Calculated properties

WP (tungsten monophosphide) (space group P-6m2), (11-20) slab, film thickness 9.6 Å | revPBE | mean density of states in a window of roughly ±0.2 eV centred on EF 0.716 states/eV per atom
alpha-elemental iron, (111) slab, film thickness 4.1 Å | PBEsol | mean density of states in a window of roughly ±0.2 eV centred on EF 0.968 states/eV per atom | degree of spin polarisation around EF -54.09 % | highest spin moment of any atom 3.086 μB
PdNiGe2 (space group Pmc21), (010) surface, 6.0 Å film | optB88-vdW | mean density of states in a window of roughly ±0.2 eV centred on EF 0.574 states/eV per atom
B2 TiRu, (110) slab, film thickness 13.1 Å | PBE | mean density of states in a window of roughly ±0.2 eV centred on EF 0.638 states/eV per atom
Ni2ZnGa, (110)-oriented slab, about 8 Å thick, with lead in place of the outermost gallium | LDA | mean density of states in a window of roughly ±0.2 eV centred on EF 0.581 states/eV per atom
ZrTe2 (zirconium(IV) telluride) (space group P-3m1), two-dimensional (2D) nanosheet, 2L | WC | mean density of states in a window of roughly ±0.2 eV centred on EF 0.321 states/eV per atom
TiVC2 (space group P4/mmm), (110) slab, film thickness 12.6 Å | PBE | mean density of states in a window of roughly ±0.2 eV centred on EF 0.360 states/eV per atom
CsCl-type MgAu, (110) slab, film thickness 6.9 Å | LDA | mean density of states in a window of roughly ±0.2 eV centred on EF 0.413 states/eV per atom
FeCl2 (iron dichloride) (space group P4_2/mnm), (100) slab, film thickness 5.9 Å | PBE (remark: not the ground state; doubtful) | mean density of states in a window of roughly ±0.2 eV centred on EF 0.848 states/eV per atom
ZrN (zirconium(III) nitride) (space group P6_3/mmc), (10-10) slab, film thickness 11.0 Å | PBE | mean density of states in a window of roughly ±0.2 eV centred on EF 0.394 states/eV per atom
LaIrGe3 (space group I4mm), (100) surface, 6.7 Å film | PBE | mean density of states in a window of roughly ±0.2 eV centred on EF 0.398 states/eV per atom
Ru2PtNi (space group P4mm), (110) slab, film thickness 9.5 Å | PBE | mean density of states in a window of roughly ±0.2 eV centred on EF 1.297 states/eV per atom
MoAlSi (space group P3_212), (0001) slab, film thickness 8.8 Å | r2SCAN | mean density of states in a window of roughly ±0.2 eV centred on EF 0.566 states/eV per atom
HfZrC2 (space group P-6m2) | r2SCAN | mean density of states in a window of roughly ±0.2 eV centred on EF 0.149 states/eV per atom
MoCo2B4 (space group Immm), (001) surface, 18.5 Å film | r2SCAN | mean density of states in a window of roughly ±0.2 eV centred on EF 0.318 states/eV per atom
AgCuNiSn (space group F-43m), (110) slab, film thickness 6.7 Å | PBE | mean density of states in a window of roughly ±0.2 eV centred on EF 0.515 states/eV per atom
HfSTe (space group P3m1), two-dimensional (2D) nanosheet, 2L | LDA | mean density of states in a window of roughly ±0.2 eV centred on EF 0.230 states/eV per atom
MoNbAs2 (space group P-3m1) | r2SCAN+SOC | mean density of states in a window of roughly ±0.2 eV centred on EF 0.435 states/eV per atom | average electron speed at the Fermi level 4.295 10⁵ m/s
AlAs (aluminium arsenide), (11-20)-oriented slab, about 9 Å thick, with phosphorus in place of the outermost arsenic | PBEsol | mean density of states in a window of roughly ±0.2 eV centred on EF 0.278 states/eV per atom
TiN (titanium(III) nitride) (space group P6_3/mmc) | PBEsol | mean density of states in a window of roughly ±0.2 eV centred on EF 0.367 states/eV per atom | average electron speed at the Fermi level 4.831 10⁵ m/s
CoFe (space group Cmmm), (010) slab, film thickness 12.1 Å | PBE | mean density of states in a window of roughly ±0.2 eV centred on EF 0.912 states/eV per atom | degree of spin polarisation around EF -63.18 % | highest spin moment of any atom 2.845 μB
alpha-Bi2Pd (space group C2/m), (001) slab, film thickness 11.2 Å | PBE (remark: doubtful) | mean density of states in a window of roughly ±0.2 eV centred on EF 0.502 states/eV per atom
Li4MgHg2Ge (space group R3m), (11-20) slab, film thickness 6.8 Å | vdW-DF (remark: doubtful) | mean density of states in a window of roughly ±0.2 eV centred on EF 0.370 states/eV per atom
HfTiN2 (space group P-6m2), (11-20) slab, film thickness 9.1 Å | RPBE | mean density of states in a window of roughly ±0.2 eV centred on EF 0.591 states/eV per atom
AuInSn2, (110) film, about 7 Å thick (on the ordered crystal's own axes), with Cu for the outermost In | PBEsol (remark: doubtful) | mean density of states in a window of roughly ±0.2 eV centred on EF 0.560 states/eV per atom
WIrO4 (space group Cmmm), (100) slab, film thickness 6.6 Å | r2SCAN | mean density of states in a window of roughly ±0.2 eV centred on EF 0.543 states/eV per atom
alpha-Sr2VO4 (space group I4/mmm) | r2SCAN | mean density of states in a window of roughly ±0.2 eV centred on EF 0.299 states/eV per atom | degree of spin polarisation around EF 97.68 % | highest spin moment of any atom 0.999 μB
Si2CGe (space group P3m1), (11-20) slab, film thickness 5.1 Å | PBEsol | mean density of states in a window of roughly ±0.2 eV centred on EF 0.446 states/eV per atom
PdAu (space group P-6m2) | PBE | mean density of states in a window of roughly ±0.2 eV centred on EF 0.595 states/eV per atom | average electron speed at the Fermi level 5.542 10⁵ m/s
HfZrN2 (space group I4_1/amd) | r2SCAN | mean density of states in a window of roughly ±0.2 eV centred on EF 0.300 states/eV per atom
ZrTiN2 (space group Pmmn), (010) slab, film thickness 6.6 Å | r2SCAN | mean density of states in a window of roughly ±0.2 eV centred on EF 0.359 states/eV per atom
RuIr6 (space group C2/m), (100) surface, 8.5 Å film | PBEsol | mean density of states in a window of roughly ±0.2 eV centred on EF 1.222 states/eV per atom